Calculated properties

crystal & symmetry & case & theory & remark & activation energy of diffusion at a fixed vacancy concentration [eV] \\
\hline
Ni2Si & Pnma & Sb migration by the vacancy mechanism, starting from Sb on Ni's site and a vacancy of Ni, whose lowest pair has Sb moved to Si's site, axes b < a < c & optB86b-vdW on r²SCAN geometries & the same calculation in r2SCAN missed its lab check; an upper bound & 0.78 \\